Q: What does HSE06 ΔSCF on r²SCAN geometries give for an In atom (with a share of the trapped electrons; neighbours O at 2.20, 2.20, 2.21 and 2.29 Å; nearest metal Zn at 2.64 Å; 1.67 Å from the defect) at an O vacancy (charge 0; the missing O was bonded to 1 In, 1 Ga and 2 Zn; nearest metals In at 1.7 Å, Zn at 1.9 Å, Zn at 2.1 Å, Ga at 2.6 Å and In at 3.3 Å) in amorphous InGaZnO4 (remark: not checked against measurements; a learned potential made the glass)?
A: The core-level In 3d binding-energy shift (relative to its element's mean in the defect-free film) is -0.80 eV.